Simulation summary

Compound	System	Method	Remark	Result
bare diamond(100), with symmetric dimers (2×1)	C atom (bonded to H, N and C) of intact adsorbed pyridine, coverage 0.99 per nm²	HSE06 ΔSCF on r2SCAN+rVV10 geometries	-	BE(C 1s) relative to E_vac of the surface prior to adsorption (single-line experimental calibration) 291.12 eV; C 1s BE shift from the substrate signal 0.12 eV
α-cristobalite SiO2(101) with 4.9 single silanols per nm²	C atom (in C8H19HfN2O2; bonded to 3 H and C; C-C 1.49 Å) of the adsorbed product of the step O-Hf(NEtMe)3* + AcOH → O-Hf(NEtMe)2(OAc)* + HNEtMe (earlier: Hf(NEtMe)4 binds at O-H and loses NEtMe as HNEtMe), coverage 0.61 per nm²	r2SCAN ΔSCF on r2SCAN+rVV10 geometries	its lab check passed, but had no case like this; the product may have lower forms	BE(C 1s) relative to E_vac of the surface prior to adsorption (single-line experimental calibration) 291.10 eV
hydroxylated m-ZrO₂(-111) slab with 4.5 bridge-bonded OH per nm² of surface	C atom (bonded to H, O and 2 C) of intact adsorbed AlMe2(OiPr), adsorbed at a surface density of 0.75 × 10¹⁴ per cm²	HSE06 ΔSCF on r2SCAN+rVV10 geometries	its lab check passed, but had no case like this; a bond of the surface opens	BE(C 1s) relative to E_vac of the surface prior to adsorption (single-line experimental calibration) 291.04 eV
bare amorphous Al2O3	C atom (bonded to 3 H and Si; one of 3 alike) of intact adsorbed SiMe3(NMe2), coverage 0.90 per nm²	HSE06 ΔSCF on r2SCAN+rVV10 geometries	its lab check passed, but had no case like this; one small patch, and a learned potential made the glass; at best metastable, as a reacted form is lower	BE(C 1s) relative to E_vac of the surface prior to adsorption (single-line experimental calibration) 290.31 eV
hydroxylated anatase TiO2(001), with 4.7 terminal OH per nm²	C atom (in C7H18NSi, which has no bond to the surface; bonded to 3 H and Si; C-Si 1.85 Å; one of 2 alike) of reacted trimethyl(pyrrolidino)silane (turned into C7H18NSi (with H from the slab, with no bond to the surface)), coverage 0.78 per nm²	r2SCAN ΔSCF on r2SCAN+rVV10 geometries	its lab check passed, but had no case like this; the real surface's full reconstruction is left out; other products may be lower	BE(C 1s) relative to E_vac of the surface prior to adsorption (single-line experimental calibration) 290.35 eV
bare β-Si3N4(0001)	C atom (bonded to H and 2 O, and to N of the surface) of intact adsorbed HCOOH, coverage 0.67 per nm²	r2SCAN ΔSCF on r2SCAN+rVV10 geometries	its lab check passed, but had no case like this; the surface is metastable, as it has a lower form; at best metastable, as a reacted form is lower	BE(C 1s) relative to E_vac of the surface prior to adsorption (single-line experimental calibration) 294.60 eV
clean Rh(111)	C atom (in CO; bonded to O, and to 3 Rh of the surface) of the adsorbed product of the step Ni(CO)4 → Ni(CO)3* + CO*, adsorbed at a surface density of 1.01 × 10¹⁴ per cm²	r2SCAN ΔSCF on r2SCAN+rVV10 geometries	its lab check passed, but had no case like this; the product may have lower forms	E_B(C 1s) (E_F = 0, calibrated to one experimental line) 285.25 eV
clean Pd(111)	C atom (in C2H5Al; bonded to 2 H, C and Al) of reacted AlEt3 (split into C2H5Al (on Pd) and 2 × C2H5 (on Pd)), adsorbed at a surface density of 0.95 × 10¹⁴ per cm²	PBEsol ΔSCF on r2SCAN+rVV10 geometries	its lab check passed, but had no case like this; other products may be lower	E_B(C 1s) (E_F = 0, calibrated to one experimental line) 283.52 eV